Formula  Symmetry  Theory  Atomic volume [Å3/atom]
CdGeAs2  P-4m2  LDA  24.4